formula & system & theory & remark & result \\
\hline
pre-reaction complex of the gas-phase ligand exchange Zn(C₂H₅)₂ + Al(CH₃)₃ → Zn(C₂H₅)(CH₃) + Al(C₂H₅)(CH₃)₂ & calculated as a singlet & ωB97X-D3(BJ) & - & zinc–carbon distance for the bond that the reaction cleaves 2.06 Å; MBO of the Zn–C bond that breaks in the reaction 0.73; aluminum–carbon distance for the bond that the reaction cleaves 2.01 Å; MBO of the Al–C bond that breaks in the reaction 0.92; Zn–C separation for the bond created by the reaction 2.61 Å; bond order (Mayer) of the Zn–C bond formed on going from reactants to products 0.16 \\
gaseous ZnMe2 & name: dimethylzinc & ωB97X-D3(BJ) & - & r(Zn-C) (center to ligand) 1.943 Å; C–Zn–C angle 180 deg \\
gaseous ZnMe(SiH3) & name: methyl(silyl)zinc & ωB97X-D3(BJ) & - & R_Zn–C 1.951 Å; R_Zn–Si 2.364 Å; angle C-Zn-Si 180 deg \\
gaseous ZnMe(SiH3)⁺ & doublet, cation of: methyl(silyl)zinc & ωB97X-D3(BJ) & - & R_Zn–C 2.027 Å; R_Zn–Si 2.517 Å; angle C-Zn-Si 179 deg \\
gaseous ZnMe(hfac) & hfac: hexafluoroacetylacetonato & PBE0-D3(BJ) & - & r(Zn-C) between the central atom and the ligand 1.922 Å; r(Zn-O) between the central atom and the ligand 1.970 Å; IAO atomic charge at the Zn centre 1.33 e; Bader charge of the central Zn atom 1.08 e \\
gaseous Zn(iPr)2 & name: diisopropylzinc & ωB97X-D3(BJ) & - & r(Zn-C) (center to ligand) 1.965 Å; C–Zn–C angle 180 deg \\
gaseous ZnMe(NSi2H6)⁺ & doublet, cation of: (disilylamido)(methyl)zinc & ωB97X-D3(BJ) & - & R_Zn–C 1.913 Å; R_Zn–N 1.939 Å; angle C-Zn-N 180 deg \\
gaseous ZnMe(OSiH3)⁺ & doublet, cation of: methyl(siloxo)zinc & ωB97X-D3(BJ) & - & R_Zn–C 1.911 Å; R_Zn–O 1.898 Å; angle C-Zn-O 180 deg \\
pre-reaction complex of the gas-phase ligand exchange Ni(CH₂CHCH₂)₂ + Zn(C₂H₅)₂ → Ni(CH₂CHCH₂)(C₂H₅) + Zn(CH₂CHCH₂)(C₂H₅) & calculated as a singlet & ωB97X-D3(BJ) & - & Zn–C separation for the bond created by the reaction 2.72 Å; bond order (Mayer) of the Zn–C bond formed on going from reactants to products 0.11 \\
gaseous ZnMe(OH)⁻ & doublet, anion of: hydroxo(methyl)zinc & ωB97X-D3(BJ) & more diffuse functions might bind the anion more; the ion is at best metastable & R_Zn–C 1.979 Å; R_Zn–O 1.846 Å; angle C-Zn-O 146 deg \\
insertion channel of the gas-phase SiCl₂ + Zn(CH₃)₂ reaction leading to Zn(SiCl₂CH₃)(CH₃) & - & ωB97X-D3(BJ) & - & length of the first reactant's zinc–carbon bond undergoing reaction 1.94 Å; Mayer bond order (MBO) of the reactive Zn–C bond in the first reactant 1.01; Zn partial charge in the first reactant (Hirshfeld scheme) 0.48 e \\
gaseous ZnMe(dmae) & dmae: 2-dimethylaminoethoxo & PBE0-D3(BJ) & - & r(Zn-C) between the central atom and the ligand 1.927 Å; r(Zn-O) between the central atom and the ligand 1.827 Å; r(Zn-N) between the central atom and the ligand 2.260 Å; IAO atomic charge at the Zn centre 1.31 e; Bader charge of the central Zn atom 1.01 e \\